Simulation summary

Formula  Space group  Theory  Result
CuAlBr4  #112  HSE06  electronic permittivity 3.37; refractive index 1.84; birefringence 0.036; reflectance below the gap 0.087; electronic polarisability 17.6 Å³ per formula unit
γ-SeO2  #26  r2SCAN  powder d 5.57 pm/V; largest d with pump and harmonic polarised alike 8.69 pm/V; Miller ratio 0.211 pm/V